Computed values

C on Si's site near the interface of nitrided SiO2 on the polar faces of 4H-SiC (1.1 Å into the 4H-SiC from interface 2, the C face, (000-1), of 4H-SiC against nitrided SiO2, at a site bonded to 2 C + 2 N) was studied in TASK (remark: one site in one model; the same calculation in HSE06 missed its lab check), where its -1/-2 CTL referenced to the 4H-SiC VBM equals 2.16 eV.